{"formula": "OsCaBaO6", "sg": "P3", "xc": "MACE-MPA-0 (machine-learned potential)", "incompressibility [GPa]": 68}